Computed values

compound	symmetry	theory	result
C6H4ClN3O4	P21	r2SCAN+rVV10 shifted to the HSE06 gap	refractive index at 589 nm (along b) 1.73; refractive index at 589 nm (at 22° from c) 2.22; refractive index at 589 nm (at 26° from a) 2.39
YBiOS₂	P4/nmm	r2SCAN+rVV10 shifted to the HSE06 gap	refractive index at 589 nm (across c) 4.44; refractive index at 589 nm (along c) 3.01
GaOCl	Pmmn	r2SCAN+rVV10 shifted to the HSE06 gap	refractive index at 589 nm (along a) 1.94; refractive index at 589 nm (along b) 1.81; refractive index at 589 nm (along c) 1.90
KMn4(PO4)3	Pnma	r2SCAN+U shifted to the HSE06 gap	refractive index at 589 nm (along a) 1.66; refractive index at 589 nm (along b) 1.67; refractive index at 589 nm (along c) 1.66
SrMnBr4	Cccm	r2SCAN+U+rVV10 shifted to the HSE06 gap	refractive index at 589 nm (along a) 1.79; refractive index at 589 nm (along b) 1.80; refractive index at 589 nm (along c) 1.81
AgMnO₄	P2₁/c	r2SCAN shifted to the HSE06 gap	refractive index at 589 nm (along b) 3.26; refractive index at 589 nm (perpendicular to the bc plane) 3.09; refractive index at 589 nm (along c) 4.19
Na₄Co₇O₁₄	P6̄	r2SCAN+U shifted to the HSE06 gap	refractive index at 589 nm (across c) 2.76; refractive index at 589 nm (along c) 2.18
La2PoO2	I4/mmm	r2SCAN shifted to the HSE06 gap + spin-orbit coupling	refractive index at 589 nm (across c) 3.19; refractive index at 589 nm (along c) 2.72
Cs3KS4	Immm	r2SCAN+rVV10 shifted to the HSE06 gap	refractive index at 589 nm (along a) 1.82; refractive index at 589 nm (along b) 2.04; refractive index at 589 nm (along c) 1.82
TmYH₂Br₄	P6̄m2	r2SCAN+rVV10 shifted to the HSE06 gap	refractive index at 589 nm (across c) 2.17; refractive index at 589 nm (along c) 2.09
Tl₂AgTaS₄	P2₁/c	r2SCAN+rVV10 shifted to the HSE06 gap	refractive index at 589 nm (perpendicular to the bc plane) 2.81; refractive index at 589 nm (along b) 2.84; refractive index at 589 nm (along c) 2.92
C18H14BrN	P1	r2SCAN+rVV10 shifted to the HSE06 gap	refractive index at 589 nm (along b) 1.78; refractive index at 589 nm (at 39° from c) 1.89; refractive index at 589 nm (at 22° from a) 2.01
Ca₂SnO₂Se₂	C2/m	r2SCAN shifted to the HSE06 gap	refractive index at 589 nm (nearly perpendicular to the bc plane) 2.27; refractive index at 589 nm (at 7° from c) 2.55; refractive index at 589 nm (along b) 2.61
C₄H₄N₄O₂Zn	P2₁/c	r2SCAN+rVV10 shifted to the HSE06 gap	refractive index at 589 nm (at 37° from a) 1.63; refractive index at 589 nm (along b) 1.71; refractive index at 589 nm (at 47° from c) 1.76
Cs3TbBi2Te6	C2/m	r2SCAN+rVV10 shifted to the HSE06 gap	refractive index at 589 nm (perpendicular to the ab plane) 3.18; refractive index at 589 nm (along b) 3.90; refractive index at 589 nm (along a) 3.90
GdAcO₃	Pnma	r2SCAN shifted to the HSE06 gap	refractive index at 589 nm (along a) 2.05; refractive index at 589 nm (along b) 2.02; refractive index at 589 nm (along c) 2.06